Simulation summary

HSE06 gives Na replacing Ga in GaAs (spin magnetic moments of 0 and 1 μB in charge states 0 and -1, respectively) (remark: the spin is unsure; may be a broken-symmetry spin state; such values missed their lab check) a 1D effective phonon energy ħΩ, charge 0, 0/-1 CCD of 9 meV, a reorganisation energy λ for q = -1, starting at the q = 0 equilibrium geometry of 0.22 eV, a Huang-Rhys parameter for charge state -1, from the relaxed geometry of charge state 0 of 21, a 1D effective phonon energy ħΩ, charge -1, 0/-1 CCD of 10 meV and a free-to-bound emission linewidth at 0 K (electron capture in charge state 0) of 0.07 eV.
r2SCAN with half a core hole predicts that an O atom (neighbours Zn at 2.00 Å (which has 4 O), Zn at 2.02 Å (4 O), In at 2.20 Å (6 O), In at 2.50 Å (5 O)) in non-crystalline In–Ga–Zn oxide with [In]:[Ga]:[Zn] = 5:1:6 (pristine structure from quench run 6, 1 eV line broadening, absolute energy scale set by the measured peak of ZnO) (remark: not checked against measurements; a learned potential made the glass) has a cross section at the 1st of 3 maxima in the O K-edge NEXAFS spectrum of 1.35 Mb, an O K-edge absorption cross section at the 2nd of 3 peaks of 0.88 Mb and a maximum cross-section of the 3rd of 3 peaks in the O K-edge absorption spectrum of 0.48 Mb.
harmonic transition-state theory on optB88-vdW//rev-vdW-DF2 gives the reaction Si3H8* → SiH3SiH2* + SiH3* on Co/Si-terminated CoSi(100) precovered with 8.5 Cl per nm² (1.17 nm² cell) (remark: the same calculation in rev-vdW-DF2 missed its lab check on clean surfaces' barriers; the surface itself rearranges; the layer rearranges into a higher form than its reference, and a lower one may exist; no saddle, and the path may rise further) a common logarithm of the rate constant of the back reaction in s⁻¹ per site, at 300 °C and unit coverages of 9.4.
optB86b-vdW on r2SCAN geometries gives Zn migration by the interstitial mechanism in TaN (P-6m2) (remark: not checked against measurements) an activation energy for migration within the (001) plane of 2.86 eV, an upper bound on the migration barrier for three-dimensional diffusion of 4.39 eV and a formation energy of the highest transition state for Zn migration, referenced to bulk Zn of 12.36 eV.
HSE06 gives Ga replacing Hf complexed with an interstitial H atom in ordered Hf0.5Zr0.5O2 (Pc) (polar orthorhombic phase, Hf and Zr in alternate (001) planes, charge -1, spin 1/2, about C1 symmetry, nucleus: H with 1 O at 1.02 Å, 1 Ga at 1.90 Å and 1 Hf at 2.56 Å, part of the defect, 1.9 Å from the atom with the most spin) (remark: this charge is never the stable one) a ¹H principal hyperfine coupling constant (smallest in magnitude) of 11.3 MHz, a ¹H A-tensor principal component of second-largest magnitude of 12.2 MHz and a ¹H HFC A_zz (principal value of largest magnitude) of 104 MHz.
transition-state theory on HSE06-D3(BJ)//r2SCAN+rVV10 predicts that the etch step (*NH)2(*O)Si(OH) + HF(g) + H2O(g) → (*NH)(*O)SiF(OH) + *NH2 + H2O(g) (HF breaking the Si-N back bond, with H2O as the proton's relay) on a-Si2N2O slab carrying 1.7 NH2, 3.4 OH and 3.4 NH per nm² of surface (at the silicon atom that originally has 1.62 and 1.66 Å Si-O bonds and 1.70 and 1.73 Å Si-N bonds, losing the 1.73 Å bond, 1.18 nm² per cell) (remark: r2SCAN+rVV10 missed its lab check on barriers; a higher saddle may lie on the way; its edge-sharing tetrahedra may be unusually reactive; one patch of a glass that a learned potential made; one site of one small amorphous model; the surface is metastable, as it has a lower form) has a log10 of the elementary-step rate constant in s⁻¹ from the adsorbed state at T = 25 °C of -12.1, a log10 of the elementary-step rate constant in s⁻¹ from the adsorbed state at T = 250 °C of -2.4 and a log10 of the elementary-step rate constant in s⁻¹ from the adsorbed state at T = 600 °C of 2.7.
rev-vdW-DF2 predicts that the band of the O-H stretch of weakly hydrogen-bonded OH bonded to Si (the higher in wavenumber of 2 such; one mode per cell) at the reacting site after the step O-H* + BCl3 → O-BCl2* + HCl on (101)-oriented alpha-cristobalite SiO2 with 4.9 Q3 Si-OH surface sites per nm² (supercell cross-section 1.6 nm²) (remark: such values missed their lab check in r2SCAN+rVV10; the product may have lower forms) has a vibrational frequency in the harmonic approximation of 3616 cm^-1.
harmonic transition-state theory on r2SCAN+rVV10//rev-vdW-DF2 predicts that the reaction Ir(hfac)(CO)* → Ir(hfac)* + CO* on Ir(100) (hfac: hexafluoroacetylacetonate) (remark: the same calculation in rev-vdW-DF2 missed its lab check on barriers; the barrier may be far too high, as the path may not begin at the reactant's lowest pose) has a common logarithm of the rate constant of the back reaction in s⁻¹ per site, at 300 °C and unit coverages of 8.2.
r²SCAN predicts that a Zn atom (bonded to 4 O at 1.97 to 2.11 Å) in amorphous indium zinc oxide with an atomic In:Zn ratio of 1:2 (sample 5, generated by quenching, no defect introduced) (remark: such values missed their lab check; a learned potential made the glass) has a ⁶⁷Zn quadrupole coupling constant (C_Q) of 16.1 MHz and an EFG tensor asymmetry of 0.73.
LAK on r2SCAN geometries predicts that a Ga atom (neighbours O at 1.80, 1.82, 1.83 and 1.85 Å; nearest metal Ga at 3.00 Å; 4.55 Å from the defect) at an O vacancy holding one H (charge 0; as H on metal; the missing O was bonded to 3 Ga; nearest metals Ga at 1.6 Å, Ga at 1.8 Å, Ga at 2.3 Å, Ga at 3.3 Å and Ga at 3.7 Å) in Ga2O3 (amorphous) (remark: a learned potential made the glass; this form is never the stable one in HSE06) has a local s spin magnetization inside the PAW sphere of 0.005 electrons, a p-projected spin density integrated over the atomic PAW sphere of 0.005 electrons and an on-site d spin population (PAW sphere) of 0.002 electrons.
HSE06 gives a-ZrO2/a-Al2O3 interface with a nearby oxygen vacancy (0.6 Å into the amorphous ZrO2 from interface 1, total charge 0, reaction: the O vacancy + H2 → 2 H on its cations) (remark: one path at one site in one model; the H2 is bound to the site; an end point may not be fully relaxed; more than one step, with one saddle converged; not checked against measurements) a reverse activation energy of 1.18 eV.
TASK on r2SCAN geometries predicts that InN (P63mc) with O on 2.78% of the N sites (8.9×10²⁰ cm⁻³) (periodic array of neutral dopants, at the undoped r2SCAN lattice, no spin-orbit coupling) (remark: not checked against measurements) has a doping-induced valence band edge shift (aligned at the host cores) of -0.043 eV, a band-unfolding weight of the VBM state of 95 %, an atom-projected weight of O at the valence band edge E_V of 0.4 %, a ΔE_C on doping (host-core aligned) of -0.127 eV, a CBM spectral weight of 99 % and an oxygen character of the conduction band edge of 1.1 %.